{"formula": "vacuum-separated HfO2 (011) slab containing 8 cation layers and constructed from the monoclinic structure (space group P21/c)", "case": "with 3 HCl taken up on each face per 37 Å² cell", "xc": "r²SCAN+rVV10", "remark": "not checked against measurements", "surface stress along the cell's 5.09 Å edge (positive if tensile) [N/m]": -1.90, "surface stress perpendicular to the cell's 5.09 Å edge (positive if tensile) [N/m]": -0.37, "magnitude of the shear surface stress along the cell's 5.09 Å edge [N/m]": 0.37}